{"formula": "Re1 S4 W1", "case": "sheet", "xc": "DFT (r2SCAN)", "workfunction [eV]": 4.47}
{"formula": "AgCuHgI4", "sg": "P222", "case": "+2.4% biaxial strain in the (100) plane", "xc": "DFT-PBE", "remark": "without LO-TO splitting", "highest-frequency Γ mode without LO–TO splitting [1/cm]": 131}
{"formula": "cubic Ce1 Pd1 Sn1", "sg": "F-43m", "xc": "DFT (LDA)", "remark": "without LO-TO splitting", "highest-frequency Γ mode without LO–TO splitting [1/cm]": 148}
{"formula": "trigonal In2 S1 Se1", "sg": "P3m1", "case": "ordered P3m1 structure with 33% unlike-atom pairs", "xc": "PBE+D3", "remark": "doubtful: it includes the strain energy of another functional's geometry", "formation energy [eV per atom]": -0.61}